Simulation summary

Ca₂RhAl₃ intermetallic (space group P6₃/mmc), (10-10) surface, 9.6 Å film by hybrid DFT (HSE06) -> calculated energy gap 0.00 eV
AsAu₄K₂PSe₈ (space group P222) by hybrid DFT (HSE06) -> calculated energy gap 1.36 eV
Ge₄SSe₂Te (space group Pm), nanosheet, 1 layer by evGW0@r2SCAN -> calculated energy gap 2.47 eV
neodymium yttrium sulfide (NdY₃S₆) (space group P2₁/m), (001) surface, 10.6 Å film by DFT-PBEsol (remark: doubtful) -> calculated energy gap 0.35 eV
TiZnGa intermetallic (space group P-6m2), (11-20) surface, 12.5 Å film by DFT-PBEsol -> calculated energy gap 0.00 eV
AgCu₃ intermetallic (space group P4/nmm), (100) surface, 4.1 Å film by SG4 -> calculated energy gap 0.00 eV
Nb₃Ru intermetallic (space group Cmcm) by mBEEF -> calculated energy gap 0.00 eV
H₄I₈La₃Sc (space group Imm2) by B3LYP -> calculated energy gap 3.82 eV